Calculations on carbon [Fd-3m, #227] (pure shear stress on the (111) plane in the [1-10] direction) with DFT (r2SCAN) (remark: on a k-mesh that may miss the band edges) yield a calculated band gap (at 30.6% shear strain) of 0.00 eV. Calculations on (111) cleavage through a layer of interstitial Cu in silicon [Fd-3m, #227] (copper sheet concentration 1.95/nm², equivalent to 1 in every 4 primitive planar cells, neutral supercell, split at an interlayer distance of 2.36 Å) with DFT (r2SCAN) (remark: on a k-mesh that may miss the band edges) yield a calculated band gap (at a rigid opening of 0.25 Å) of 0.00 eV, a calculated band gap (at a rigid opening of 0.45 Å) of 0.00 eV, a calculated band gap (at a rigid opening of 0.52 Å) of 0.00 eV, a calculated band gap (at a rigid opening of 0.65 Å) of 0.00 eV, a calculated band gap (at a rigid opening of 0.9 Å) of 0.00 eV and a calculated band gap (at a rigid opening of 1.4 Å) of 0.00 eV.